First-principles data

With PBE0-D3(BJ), we obtain for the gas-phase reaction AlCl2(OH) → AlCl(OH) + Cl (remark: not checked against measurements) an enthalpy of bond dissociation at 298 K of 475.6 kJ mol⁻¹ and a reaction entropy ΔSr (298 K, 1 bar) of 133 J/(mol K). Calculations on the gas-phase reaction BF → B + F with PBE0-D3(BJ) (remark: not checked against measurements) yield an enthalpy of bond dissociation at 298 K of 744.1 kJ mol⁻¹ and a reaction entropy ΔSr (298 K, 1 bar) of 112 J/(mol K). With ωB97M(2)//PBE0-D3(BJ), we obtain for the gas-phase reaction IrCl2 → IrCl + Cl (remark: not checked against measurements; spin-orbit coupling is treated only roughly) an enthalpy of bond dissociation at 298 K of 396.0 kJ mol⁻¹. Calculations on the gas-phase reaction AlMe2(OSiH3) → AlMe2 + OSiH3 with CCSD(T)//PBE0-D3(BJ) (remark: not checked against measurements) yield an enthalpy of bond dissociation at 298 K of 580.7 kJ mol⁻¹.